First-principles data

Formula & Space group & System & Theory & Remark & Result \\
\hline
β-Si$_{3}$N$_{4}$ & - & Bi atom occupying a Si lattice site, spin-polarized, total moment 1 μB at charge state 0 and 0 μB at charge state -1, not the lowest-energy structure but a metastable one at charge state 0 & DD-r²SCAN & it has rearranged away from the named sites; one charge is never the lowest (negative U); such values missed their lab check & emission bandwidth at 0 K for electron capture by a center of charge 0 0.68 eV; emission FWHM at 0 K for hole capture in charge state -1 0.65 eV \\
tetragonal P42/nmc phase of HfO$_{2}$ with 3.12% of the O sublattice left vacant without charge compensation & - & pseudomorphic to the polar phase's (111) plane biaxially strained by 0%, adopting its own minimum-energy orientation, Hf$_{32}$O$_{62}$ cell & r²SCAN & not checked against measurements; the tetragonal cell is distorted, and is tetragonal only on average & mean electronic dielectric constant 5.07 \\
amorphous InGaZnO$_{4}$ quenched at 3 K/ps & - & Zn atom (bonded to 4 O; 3.81 Å from the defect) at an O vacancy holding one H (charge -1; as H on metal; the missing O was bonded to 1 Ga and 2 Zn; nearest metals Ga at 1.8 Å, Zn at 2.0 Å, Zn at 2.7 Å, Ga at 3.0 Å and Ga at 3.3 Å) & r²SCAN & not checked against measurements; a learned potential made the glass; metals trap two of the electrons, and in HSE06 such forms are almost never as stable as charge +1; includes a lasting rearrangement of the glass; without the cell's charged background, about 0.2 eV higher per unit of positive charge; with the core hole its sign may differ & initial-state ΔBE(Zn 1s) vs. the Zn mean in the defect-free film 0.18 eV; initial-state chemical shift of the Zn 1s XPS binding energy from the same atom's defect-free value -0.18 eV \\
the reaction Ti(CH3C(CH2)CH3)Br3* → TiBr3* + CH3C(CH2)CH3* on Al-terminated Al3Ti(110) & - & - & harmonic transition-state theory on optB88-vdW//rev-vdW-DF2 & the same calculation in rev-vdW-DF2 missed its lab check on barriers; the program warned about an electronic state & log10 of the backward rate constant in site⁻¹ s⁻¹ at 300 °C and unit coverages 7.4 \\
monoclinic HfO$_{2}$ & - & As atom occupying a Hf lattice site, net magnetization 1 μB (q = -4), 0 μB (q = -5) & HSE06 & it has rearranged away from the named sites; one charge is never the lowest (negative U); such energies were too low in their lab check & vertical optical emission energy, conduction band to defect, charge -4 before capture 0.26 eV; vertical excitation energy from the defect level to the CBM, initial charge state -5 1.99 eV \\
the reaction CH3NHCH* → CH3NHC* + H* on Mo(110) & - & - & RPBE//rev-vdW-DF2 & - & forward barrier E$_{a}$,fwd, referenced to the adsorbed reactant 0.36 eV \\
NF3 adsorbed on bare α-Al2O3(0001) & - & coverage 0.73 per nm², reacted: split into NO (with O from the surface, unbound) and 3 × F (on Al), 3 F-N bonds opened & rev-vdW-DF2//r²SCAN+rVV10 & not checked against measurements; other products may be lower & reactive adsorption energy from the gas (negative if exothermic) -6.61 eV \\
Cu bulk crystal & Fm-3m & etch reaction Cu(s) + HCOOH(g) → Cu(HCOO)(g) + 0.5 H2(g) & rev-vdW-DF2//r²SCAN+rVV10 & only r2SCAN+rVV10 has a lab check's verdict & ΔE$_{overall}$ per atom removed 2.77 eV \\
single HF molecule on a free-standing nanoporous h-BN monolayer (one N and its three nearest neighbours removed, 6 pore-edge atoms substituted by O) & - & - & RPBE-D3(0) on r²SCAN+rVV10 geometries & r2SCAN+rVV10 missed its lab check on the few such cases measured & adsorption energy at the physisorption minimum (negative for binding) -0.390 eV \\
(100) surface of β-ZrF$_{4}$ with one ZrF$_{4}$ unit added & - & reaction Zr* + 4 F* + 2 HCl(g) → ZrF2Cl2(g) + 2 HF(g) at the added Zr atom (originally bonded to 6 F), periodic surface cell, 1.54 nm² in area & rev-vdW-DF2//r²SCAN+rVV10 & r2SCAN+rVV10 missed its lab check on which materials etch & ΔE$_{overall}$ per atom removed 1.79 eV \\
Cl-terminated Si(100)-(2×1), one Cl per dimer atom & - & etch step (*Ge)SiCl3 + Cl(g) → *Ge• + SiCl4(g) (Cl• breaking the last Si-Ge back bond, from the Si side; once the site has reacted with 2 Cl2; Ge in place of two of the site's Si neighbours), periodic surface cell, 1.18 nm² in area & r²SCAN+rVV10 & this method missed its lab check on barriers; includes the strain of a crowded layer; semilocal DFT tends to lower or remove radicals' barriers; without the halogen atom's spin-orbit coupling & energy of the TS referenced to the separated reactants 0.03 eV \\
amorphous Al2O3 on amorphous InGa3Zn2O8 & - & Zn atom (bonded to 3 O at 1.92 to 2.12 Å and 1 Cl at 2.36 Å; bonded to the added Cl; 0.2 Å into the amorphous InGa3Zn2O8 from the interface) at an O vacancy with added Cl (charge +1; 0.8 Å into the amorphous InGa3Zn2O8 from the interface) in a stack & PBEsol ΔSCF on HSE06 geometries & atoms' shifts narrowly missed their lab check; one small model of the interface & Zn 2p core-electron binding energy shift (ΔCEBE), zeroed at the interior average of the amorphous InGa$_{3}$Zn$_{2}$O$_{8}$ film without the defect 1.20 eV; ΔE$_{init}$(Zn 2p) relative to the mean binding energy inside defect-free a-InGa$_{3}$Zn$_{2}$O$_{8}$ 1.24 eV; Zn 2p final-state shift, referenced to the mean peak position in the interior of the pristine amorphous InGa$_{3}$Zn$_{2}$O$_{8}$ -0.04 eV \\
monoclinic ZrO2 & P21/c & interstitial H next to interstitial O, charge 0, spin 1/2, about C1 symmetry, nucleus: O with 3 Zr at 2.04 to 2.13 Å, 2.38 Å from the atom with the most spin & PBEsol on HSE06 geometries & this charge is never the stable one & isotropic part of the ¹⁷O hyperfine tensor -19.6 MHz; anisotropic ¹⁷O hyperfine coupling constant b (A∥ = a + 2b) -15.4 MHz; eQV_zz/h at the ¹⁷O nucleus 0.93 MHz; ∫(ρ↑ − ρ↓) dV over the atom's Voronoi cell 0.096 electrons \\
cubic diamond (C) & - & Cl substitutional, charge +2, spin 1/2, about C3v symmetry, nucleus: C with 3 C at 1.48 Å and 1 Cl at 2.05 Å, with the most spin & r²SCAN on HSE06 geometries & - & ∫(ρ↑ − ρ↓) dV over the atom's Voronoi cell 0.575 electrons \\
the gas-phase dissociative ionization e⁻ + TiCl2(OMe)2 → TiCl2(OMe) + OCH3⁺ (rearranged) + 2 e⁻ & - & - & B2GP-PLYP-D3(BJ)//ωB97X-D3(BJ) & not checked against measurements & thermodynamic threshold (T = 0 K) 11.36 eV \\
gas-phase reaction AlH2Ph → AlH + C6H6 & - & - & transition-state theory on ωB97M(2)//PBE0-D3(BJ) & not checked against measurements & common logarithm of the unimolecular rate coefficient in the high-pressure limit (s⁻¹), 200 °C -20.3; common logarithm of the unimolecular rate coefficient in the high-pressure limit (s⁻¹), 300 °C -14.4; common logarithm of the unimolecular rate coefficient in the high-pressure limit (s⁻¹), 400 °C -10.2 \\
amorphous In-Ga-O with In:Ga = 2:1 & - & O atom (bonded to 4 In at 2.12 to 2.25 Å), no defects, quench #2 & r²SCAN & such values missed their lab check; a learned potential made the glass; the sign means little, as η is near 1 & oxygen-17 quadrupolar coupling C_Q 1.91 MHz; electric field gradient asymmetry parameter 0.98 \\
free pair of neutral rubidium and hafnium atoms & - & lowest electronic state identified & scalar-relativistic r²SCAN & - & gap from the lowest to the next electron configuration found with the atoms 0.4 Å apart 0.52 eV; gap from the lowest to the next electron configuration found with the atoms 0.45 Å apart 0.73 eV; gap from the lowest to the next electron configuration found with the atoms 0.5 Å apart 0.11 eV; gap from the lowest to the next electron configuration found with the atoms 0.6 Å apart 0.17 eV; gap from the lowest to the next electron configuration found with the atoms 0.7 Å apart 0.21 eV; gap from the lowest to the next electron configuration found with the atoms 0.8 Å apart 0.57 eV \\
the gas-phase dissociation AlCl2(NHtBu)⁺ → AlCl(NHtBu) + Cl⁺ & - & - & ωB97M-V//ωB97X-D3(BJ) & not checked against measurements & dissociation energy at 0 K 9.52 eV \\
gas-phase formation of SnCl$_{3}$I and SiH$_{2}$ClI from SnCl$_{4}$ and SiH$_{2}$I$_{2}$ via ligand exchange & - & - & ωB97M-V//ωB97X-D3(BJ) & not checked against measurements & molar reaction enthalpy Δ$_{r}$H at T = 298 K -36.8 kJ mol⁻¹; reaction Gibbs free energy (T = 100 °C, p = 1 bar) -42.5 kJ mol⁻¹; reaction Gibbs free energy (T = 200 °C, p = 1 bar) -43.9 kJ mol⁻¹; reaction Gibbs free energy (T = 300 °C, p = 1 bar) -45.2 kJ mol⁻¹; reaction Gibbs free energy (T = 400 °C, p = 1 bar) -46.6 kJ mol⁻¹ \\
H-terminated Si$_{0.75}$Ge$_{0.25}$(001)-(2×1) apart from the reaction site, pseudomorphically strained to Si (−1.0%) & - & reaction Ge2H6(g) → GeH3* + GeH3* (dissociative adsorption; GeH3 goes to the Ge atom and GeH3 to the Si atom) at the two atoms of one dimer (bare Si and bare Ge), slab model with a 2.36 nm² lateral cell & r²SCAN+rVV10 & one random arrangement of the alloy & d(Ge–Ge) at the TS (bond formed) 2.75 angstrom; TS distance between the Ge and Si atoms that become bonded 2.92 angstrom; transition-state interatomic distance of the Ge–Ge bond broken in the reaction 2.64 angstrom; lower bound on the imaginary frequency of the transition state 219 cm-1 \\
wurtzite AlN with Ga on 16.7% of the cation sites & - & stress-free, one quasi-random Al40Ga8N48 cell, single domain & GGA-PBEsol & not checked against measurements & piezoelectric coefficient e$_{33}$ 1.39 C/m2; piezoelectric coefficient e$_{31}$ -0.60 C/m2; piezoelectric coefficient e$_{15}$ -0.35 C/m2; piezoelectric stress constant e$_{31}$,f of a clamped thin film -0.99 C/m2 \\
reaction of HF with SiF$_{3}$–OSi(OH)$_{2}$F (model compound for SiO$_{2}$) that cleaves the Si–O linkage in aqueous solution & - & extra explicit waters: 3, etchant: 1 M, mechanism: associative & ωB97M-V/SMD//B3LYP-D4 & this method missed its lab check & electronic complexation energy (reactant complex minus separated reactants) -42.7 kJ mol⁻¹; ΔE$_{elec}$ of TS1 (Si–F formation, H transfer) vs. separated reactants -40.6 kJ mol⁻¹; ΔE$_{elec}$ of the first intermediate (adduct) vs. separated reactants -81.0 kJ mol⁻¹; electronic energy of the second transition state relative to the separated reactants (Si-O forms and H transfer) -61.3 kJ/mol; INT2 (adduct) electronic energy relative to infinitely separated reactants -76.3 kJ mol⁻¹; ΔE(TS3, H transfer) relative to isolated reactants -70.5 kJ mol⁻¹ \\
O-site N dopant in amorphous InGaZnO (In/Ga/Zn = 3/2/1) & - & O site with bond lengths of 1.88, 1.89 Å (O–Ga) and 2.25, 2.29 Å (O–In) before defect formation, ε$_{F}$ at the CBM, μ = ½E(N$_{2}$) and ½E(O$_{2}$) & r²SCAN & a learned potential made the glass; not checked against measurements, and a related check on crystals missed; one site in one model & E$_{f}$ (q = +1) 5.37 eV; E$_{f}$ (q = -1) 4.14 eV \\